Computed values

| crystal | symmetry | functional | result | measured |
|---|---|---|---|---|
| C20H14O2S2 | C2/c, monoclinic | r2SCAN+rVV10 shifted to the HSE06 gap | zero-frequency electronic refractive index 1.97; ε∞ 3.90; refractive index at 589 nm 2.13; zero-frequency electronic birefringence Δn(0) 0.538; birefringence at 589 nm 0.764; νd 5.7 | - |
| K2TlAsCl6 | R3 | r2SCAN shifted to the HSE06 gap+SOC | zero-frequency electronic refractive index 2.00; ε∞ 3.99; refractive index at 589 nm 2.14; zero-frequency electronic birefringence Δn(0) 0.018; birefringence at 589 nm 0.026; direct optical absorption onset E_onset at 1 μm⁻¹ 2.57 eV | - |
| lithium barium orthophosphate | P63, hexagonal | r2SCAN shifted to the HSE06 gap | zero-frequency electronic refractive index 1.63; ε∞ 2.67; refractive index at 589 nm 1.65; zero-frequency electronic birefringence Δn(0) 0.010; birefringence at 589 nm 0.011; νd 70 | - |
| CeCl6In2Na | C2/m, monoclinic | r2SCAN+U shifted to the HSE06 gap | zero-frequency electronic refractive index 1.78; ε∞ 3.17; refractive index at 589 nm 1.81; zero-frequency electronic birefringence Δn(0) 0.018; birefringence at 589 nm 0.020; νd 32 | - |
| Ag2BeCl4 | I-42m, tetragonal | r2SCAN+rVV10 shifted to the HSE06 gap | zero-frequency electronic refractive index 1.89; ε∞ 3.58; refractive index at 589 nm 1.93; zero-frequency electronic birefringence Δn(0) 0.049; birefringence at 589 nm 0.055; νd 36 | - |
| x-Ca2SiO4 | P21/c | r2SCAN shifted to the HSE06 gap | zero-frequency electronic refractive index 1.64; ε∞ 2.70; refractive index at 589 nm 1.66; zero-frequency electronic birefringence Δn(0) 0.008; birefringence at 589 nm 0.008; νd 60 | Ca2SiO4 (larnite, P21/c): size of the birefringence = 0.023 (at 589 nm); Ca2SiO4 (β (larnite), P21/c): refractive index = 1.715 (at 589 nm) |
| Mg6MnO8 | Fm-3m | r2SCAN+U shifted to the HSE06 gap | zero-frequency electronic refractive index 1.84; ε∞ 3.40; refractive index at 589 nm 1.89; νd 28; direct optical absorption onset E_onset at 1 μm⁻¹ 4.66 eV; calculated absorption threshold measured from the band-gap energy 0.14 eV | - |
| HgS2Zn | Cm, monoclinic | r2SCAN shifted to the HSE06 gap | zero-frequency electronic refractive index 2.55; ε∞ 6.53; refractive index at 589 nm 2.78; zero-frequency electronic birefringence Δn(0) 0.058; birefringence at 589 nm 0.132; direct optical absorption onset E_onset at 1 μm⁻¹ 1.60 eV | - |
| C18H8B2N4O4 | P-1 | r2SCAN+rVV10 shifted to the HSE06 gap | zero-frequency electronic refractive index 2.01; ε∞ 4.04; zero-frequency electronic birefringence Δn(0) 0.646; birefringence at 589 nm 1.126; direct optical absorption onset E_onset at 1 μm⁻¹ 1.44 eV; calculated absorption threshold measured from the band-gap energy 0.36 eV | - |
| Ca3P6Sc2U | C2/m, monoclinic | r2SCAN shifted to the HSE06 gap+SOC | zero-frequency electronic refractive index 3.48; ε∞ 12.1; refractive index at 589 nm 4.12; zero-frequency electronic birefringence Δn(0) 0.319; birefringence at 589 nm 0.433; direct optical absorption onset E_onset at 1 μm⁻¹ 1.37 eV | - |
| CuNa4O6Te | C2/c, monoclinic | r2SCAN shifted to the HSE06 gap | zero-frequency electronic refractive index 1.77; ε∞ 3.13; refractive index at 589 nm 1.81; zero-frequency electronic birefringence Δn(0) 0.110; birefringence at 589 nm 0.132; νd 28 | - |
| AgCl8Co2Rb3 | P-3m1, trigonal | r2SCAN+U+rVV10 shifted to the HSE06 gap | zero-frequency electronic refractive index 1.69; ε∞ 2.85; refractive index at 589 nm 1.72; zero-frequency electronic birefringence Δn(0) 0.035; birefringence at 589 nm 0.037; νd 34 | - |